DFT results

Task: estimate the r2SCAN meta-GGA result for ZrTa5C6 (C2/m).
Answer: elongation of the equilibrium shape 1, flatness of the equilibrium shape 1, mean surface energy of the equilibrium shape 1.73 J/m², formation energy of a 5 nm particle -0.573 eV per atom and sphericity of the equilibrium shape 0.81

Task: estimate the r2SCAN meta-GGA result for a neutral strontium-site vacancy (VSr) in orthorhombic SrIr2BeB (Fdd2) (Sr-rich).
Answer: formation energy 4.28 eV

In the lab, BaAg2SiSe4 (tetragonal, I-42m) shows a density of 5.631 g/cm³ (calculated from X-ray cell).
Q: What does r2SCAN+rVV10 give for orthorhombic BaAg2SiSe4 (Ama2)?
A: The density is 5.43 g/cm³, the energy above competing phases is 19 meV/atom and the cohesive energy is 3.92 eV/atom.

Q: What does a fit to the RPA's screening (on r2SCAN's bands) give for orthorhombic ZnGaGeAs3 (C2221)?
A: The inverse range of the screening is 1.20 Å⁻¹.

Task: estimate the HSEsol result for rhombohedral In32Sn8GeS31 (R3).
Answer: calculated least direct gap 1.84 eV, calculated band gap with spin-orbit coupling 1.80 eV, density 5.03 g/cm³ and energy above competing phases 11 meV/atom

Q: What does r2SCAN meta-GGA give for Co2NiSi (I-4m2)?
A: The bulk modulus is 215 GPa.

Task: estimate the HSE06 hybrid DFT result for Cs2Mg2PtTiSb2O12 (P312).
Answer: calculated band gap 3.78 eV

Q: What does r2SCAN+rVV10 give for a (210)-oriented spinel CdIn2S4 surface?
A: The surface energy is 0.75 J/m2.

Q: What does r2SCAN+rVV10 give for trigonal PbSnNb2S4 (P-3m1)?
A: The shear modulus is 28 GPa and the Young's modulus is 75 GPa.

In the lab, V2O5 (Pmmn) shows a formation enthalpy of -370.6 kcal/mol, or -2.296 eV/atom (298.15 K).
Task: estimate the r2SCAN+U+rVV10 result for monoclinic V2O5 (C2/m).
Answer: formation energy -2.23 eV/atom

Task: estimate the r2SCAN meta-GGA result for a (100)-oriented monoclinic FePd6 surface (C2/m).
Answer: surface energy 1.88 J/m2

Task: estimate the r2SCAN meta-GGA result for cubic VMnCo2 (Fm-3m).
Answer: spin polarisation of the current, negative for the minority spin 69 %, lowest plasma frequency of any direction 3.84 eV, highest plasma frequency of any direction 3.84 eV, resistivity times mean free path 11.7 10⁻¹⁶ Ω m², resistivity times mean free path, along the best axis 11.7 10⁻¹⁶ Ω m² and resistivity times mean free path, along the worst axis 11.7 10⁻¹⁶ Ω m²

Task: estimate the r2SCAN meta-GGA result for triclinic W5TcAs12 (P-1).
Answer: bulk modulus 154 GPa

Q: What does r2SCAN meta-GGA give for a (210)-oriented tetragonal Pt2GaO6 surface (P42/mnm)?
A: The surface energy is 1.76 J/m2.

Q: What does r2SCAN+rVV10 give for a (001)-oriented monoclinic PdSeO3 surface (P21/m)?
A: The ionization potential is 5.51 eV.

Q: What does r2SCAN meta-GGA give for orthorhombic SrLaHfTaO7 (Imma)?
A: The volume is 14.0 Å³/atom.

Q: What does r2SCAN+rVV10 give for hexagonal TlSnNb2S4 (P-6m2)?
A: The formation energy is -1.04 eV/atom.

Q: What does an optimally tuned hybrid (PBE-based) give for monoclinic InGaO3?
A: The tuned share of exact exchange at short range is 25.9 % and the spread of the Wannier function that it's tuned on is 1.07 Å².

Task: estimate the r2SCAN meta-GGA result for monoclinic CsAg2PaTe4 (C2/m).
Answer: density 6.26 g/cm³, energy above competing phases -41 meV/atom and cohesive energy 3.56 eV/atom

Task: estimate the r2SCAN meta-GGA result for Ca6Nb34C39 (I4/m) (remark: the magnetic order is undecided).
Answer: magnetic moment 0.01 μB/atom

Task: estimate the r2SCAN meta-GGA result for tetragonal KTi4As3O2 (P4/mmm) (remark: the magnetic order is undecided).
Answer: magnetic moment 0.00 μB/atom

Task: estimate the r2SCAN meta-GGA result for a (0001)-oriented trigonal MoIr2Pt6 surface (P-31m).
Answer: work function 5.27 eV

Task: estimate the r2SCAN+rVV10 result for a (0001)-oriented trigonal K2CaMg5Sn4Sb6O30 surface (P3).
Answer: semilocal ionisation energy 3.76 eV and semilocal electron affinity 0.48 eV

Task: estimate the r2SCAN meta-GGA result for CoPdPt2 (P4/mmm).
Answer: largest atomic moment 2.27 μB, magnetisation 0.63 T, size of the spin polarisation at Fermi level 51 % and lead of parallel spins over the best other order 9 meV per magnetic atom

Q: What does r2SCAN+U give for triclinic Y6GeV5O24 (P-1)?
A: The shear modulus is 50 GPa and the Young's modulus is 133 GPa.

Q: What does r2SCAN meta-GGA give for Hf2TiOs2Au2 (I4/mmm)?
A: The formation energy is -0.61 eV/atom.

Experimentally, GeTe (R3m) has an optical gap of 0.5 eV.
Q: What does HSE06 hybrid DFT give for α-GeTe?
A: The calculated band gap is 0.78 eV.

Task: estimate the HSE06 hybrid DFT result for rhombohedral La3BiSe3 (R3c).
Answer: calculated least direct gap 0.85 eV and calculated band gap with spin-orbit coupling 0.63 eV

Task: estimate the r2SCAN+rVV10 result for orthorhombic CsPrF4 (Pnma).
Answer: bulk modulus 65 GPa

Q: What does the study of adsorption in BEEF-vdW (on RPBE's structures) give for a (100)-oriented monoclinic PdCu3Zn2 surface (C2/m) (slab: large)?
A: The spread of the adsorption energy of H over BEEF-vdW's ensemble is 0.10 eV, the spread of the adsorption energy of CO over BEEF-vdW's ensemble is 0.12 eV and the spread of the adsorption energy of H less that of CO over BEEF-vdW's ensemble is 0.06 eV.

Task: estimate the r2SCAN meta-GGA result for tetragonal Ta2NbAu4 (I4/mmm).
Answer: formation energy -0.12 eV/atom

Task: estimate the r2SCAN+D4 result for Si5S2 (P-4m2).
Answer: calculated band gap 0.41 eV